r2SCAN run on Sc2ZrIr9 [No. 123], neutral Ir vacancy defect (site 1 of 4), supercell of 24 atoms finished: average outward displacement of the defect's nearest neighbors = -0.018 Å, maximum displacement of a host atom from its unrelaxed position = 0.037 Å
PBEsol run on AuCu6Sn5 [P-6m2], neutral Cu vacancy (site 2 of 3), 36-atom cell, from the pure elements finished: formation enthalpy = 0.49 eV
optB86b-vdW run on ThBrCl [P21/m] finished: density of states N(E) averaged over approximately E_F ± 0.4 eV = 0.474 states/eV per atom
HSE06 run on CdZn3Se2Te2 [No. 156], (11-20) facet, slab thickness = 4.2 Å finished: ionization energy = 6.36 eV